Computed values

Formula  Symmetry  Case  Theory  Surface formation energy of the most stable termination of the (110) facet at the upper limit of the carbon chemical potential [J m⁻²]  Work function Φ of the lowest-energy (110) surface termination at the C-rich limit [eV]
Ti4TaC5  I4/mmm  face: (1 1 0), rich: C  DFT-r2SCAN  1.71  4.09